Computed values

When silicon ditelluride [P2₁/c] (calculated at 600 K) is calculated with r²SCAN+rVV10, the κ_L along a in a single 100 nm grain is 0.28 W/(m K), the grain-interior phonon thermal conductivity parallel to b at 100 nm grain size is 0.72 W/(m K) and the lattice contribution to the thermal conductivity along c within one grain of size 100 nm is 0.86 W/(m K).
We ran r²SCAN+U on CuFeAlO₄ [P2₁] (calculated at 600 K) and found that its κ_L along a in a single 100 nm grain is 3.3 W/(m K), its grain-interior phonon thermal conductivity parallel to b at 100 nm grain size is 2.8 W/(m K) and its lattice contribution to the thermal conductivity along c within one grain of size 100 nm is 2.7 W/(m K).